Computed values

At the HISS level, Ta on Hf's site near the interface of amorphous HfO2 on amorphous InGaZn4O7 (0.8 Å into the amorphous HfO2 from interface 1, at a site bonded to 5 O) (remark: one site in one model; shallow levels aren't counted; includes a wider rearrangement of the stack) shows a stable charge across the gap of amorphous InGaZn4O7 of 1 e.
At the r2SCAN meta-GGA level, interstitial-type Zn defect near the boundary of non-crystalline Al2O3 on non-crystalline InGaZn4O7 (4.0 Å into the amorphous Al2O3 from interface 1, bonded to 5 O at charge +2) (remark: one site in one model; shallow levels aren't counted) shows a stable charge across the gap of amorphous InGaZn4O7 of 2 e.